MgZn₃O₄(1 0 0) surface [#63], 7.8 Å thick film
functional: DFT-HSE06
remark: doubtful: it includes the strain energy of another functional's geometry
surface energy: 3.15 J m-2

BaMgO2 [Pnma], (010) surface, 6.9 Å film
functional: DFT-HSE06
remark: doubtful: it includes the strain energy of another functional's geometry
surface energy: 0.72 J m-2

PbBrI(0 1 0) surface [#62], 11.2 Å thick film
functional: DFT-HSE06
remark: doubtful: it includes the strain energy of another functional's geometry
surface energy: 0.14 J m-2

AlB₂ (aluminum diboride) [#191], (101̄1) slab, 14.2 Å thick film
functional: r2SCAN+D3(BJ)-ATM
surface energy: 1.74 J m-2